Calculated properties

monoclinic Mo2 Nb1 Se4 Te4 Ti1 [#6] was studied in r²SCAN+rVV10, where its density equals 6.690 g/cm³, its mean distance to the nearest neighbour equals 2.605 Å, its lattice constant a equals 6.079 Å, its lattice constant b equals 3.475 Å, its lattice constant c equals 13.62 Å and its β of the conventional cell equals 90.07 °.
monoclinic C2 N2 Ni1 S1 Se1 [#8] was studied in r²SCAN+rVV10, where its density equals 3.209 g/cm³, its mean distance to the nearest neighbour equals 1.434 Å, its lattice constant a equals 10.51 Å, its lattice constant b equals 3.685 Å, its lattice constant c equals 6.076 Å and its β of the conventional cell equals 102.7 °.
Within r²SCAN+rVV10, monoclinic Ge1 Pb6 Se8 Sn1 [#8] is found to have a density of 7.025 g/cm³, a mean distance to the nearest neighbour of 2.701 Å, a lattice constant a of 14.12 Å, a lattice constant b of 8.181 Å, a lattice constant c of 9.662 Å and a β of the conventional cell of 118.9 °.
Within r²SCAN, orthorhombic Ba1 O4 Sr1 V1 [#63] is found to have a density of 5.755 g/cm³, a mean distance to the nearest neighbour of 2.153 Å, a lattice constant a of 5.468 Å, a lattice constant b of 13.05 Å, a lattice constant c of 5.497 Å and a mean distance from Sr to its 9 nearest neighbours of 2.702 Å.
tetragonal Ce4 Cu4 O4 S3 Te1 [#107] was studied in GGA-PBEsol, where its density equals 7.046 g/cm³, its mean distance to the nearest neighbour equals 2.361 Å, its lattice constant a equals 5.526 Å, its lattice constant c equals 17.02 Å, its mean distance from Te to its 4 nearest neighbours equals 2.599 Å and its mean distance from S to its 4 nearest neighbours equals 2.387 Å.
Within r²SCAN, tetragonal Ga3 S4 Tl1 [#97] is found to have a density of 4.956 g/cm³, a mean distance to the nearest neighbour of 2.489 Å, a lattice constant a of 7.711 Å, a lattice constant c of 6.107 Å, a mean distance from Tl to its 4 nearest neighbours of 3.168 Å and a mean distance from Ga to its 4 nearest neighbours of 2.590 Å.
Within r²SCAN, orthorhombic Al3 In2 P3 S3 [#25] is found to have a density of 3.245 g/cm³, a mean distance to the nearest neighbour of 2.336 Å, a lattice constant a of 3.912 Å, a lattice constant b of 11.90 Å, a lattice constant c of 5.491 Å and a mean distance from Al to its 4 nearest neighbours of 2.355 Å.
Within r²SCAN, rhombohedral ordered Hf1.5Zr0.5Se3 [#148] is found to have a density of 7.873 g/cm³, a mean distance to the nearest neighbour of 2.683 Å, a lattice constant a of 6.505 Å, a lattice constant c of 19.00 Å, a mean distance from Hf to its 6 nearest neighbours of 2.696 Å and a mean distance from Zr to its 6 nearest neighbours of 2.720 Å.
tetragonal Br2 C4 Cs2 N4 Ni1 Pd1 [#139] was studied in r²SCAN, where its density equals 3.654 g/cm³, its mean distance to the nearest neighbour equals 1.849 Å, its lattice constant a equals 7.299 Å, its lattice constant c equals 11.85 Å, its mean distance from Ni to its 4 nearest neighbours equals 2.017 Å and its mean distance from Pd to its 4 nearest neighbours equals 1.980 Å.
Within r²SCAN, Ti3MoCo2Si2Ge [Pm] is found to have a density of 6.550 g/cm³, a mean distance to the nearest neighbour of 2.420 Å, a lattice constant a of 6.342 Å, a lattice constant b of 3.446 Å, a lattice constant c of 6.361 Å and a β of the conventional cell of 117.5 °.
Within HSE, Sr3CoC3P2N [Pm] is found to have a density of 3.432 g/cm³, a mean distance to the nearest neighbour of 1.902 Å, a lattice constant a of 9.038 Å, a lattice constant b of 5.719 Å, a lattice constant c of 9.124 Å and a β of the conventional cell of 117.1 °.
Within HSE, orthorhombic As1 O16 P2 Sb1 Sc4 [#71] is found to have a density of 4.666 g/cm³, a mean distance to the nearest neighbour of 1.805 Å, a lattice constant a of 6.343 Å, a lattice constant b of 6.675 Å, a lattice constant c of 11.68 Å and a mean distance from Sb to its 6 nearest neighbours of 1.992 Å.
Within r²SCAN, monoclinic I2 K1 Tl1 [#12] is found to have a density of 4.646 g/cm³, a mean distance to the nearest neighbour of 3.540 Å and a mean distance from K to its 6 nearest neighbours of 3.539 Å.
Within r²SCAN, monoclinic Ni3 Ru1 W1 [#8] is found to have a density of 12.58 g/cm³, a mean distance to the nearest neighbour of 2.536 Å, a lattice constant a of 8.212 Å, a lattice constant b of 3.608 Å, a lattice constant c of 5.775 Å and a β of the conventional cell of 134.7 °.
Within GGA-PBEsol, monoclinic Cu4 In4 Mg1 Pb5 [#12] is found to have a density of 9.355 g/cm³, a mean distance to the nearest neighbour of 2.934 Å, a lattice constant a of 6.553 Å, a lattice constant b of 6.362 Å, a lattice constant c of 15.19 Å and a β of the conventional cell of 96.21 °.
Within r²SCAN, orthorhombic ordered Mg0.5Hg0.5Se [#31] is found to have a density of 5.710 g/cm³, a mean distance to the nearest neighbour of 2.598 Å, a lattice constant a of 4.305 Å, a lattice constant b of 8.540 Å, a lattice constant c of 6.057 Å and a mean distance from Se to its 4 nearest neighbours of 2.627 Å.